Computed values

We ran r2SCAN meta-GGA on O_N in La2ZnN2 in I4/mmm (1 out of 10) (remark: doubtful: the cells may differ in a second way, such as a distortion that only some of them made, so their differences needn't come from the stated change) and found that its electronic density of states near the Fermi level (within about 0.4 eV) is 0.264 states/eV per atom. When neutral Mo_Te (site 4 of 6) in TiMo3S2Te6 in P3m1 (36-site supercell) is calculated with r2SCAN+rVV10, the electronic density of states near the Fermi level (within about 0.4 eV) is 0.412 states/eV per atom.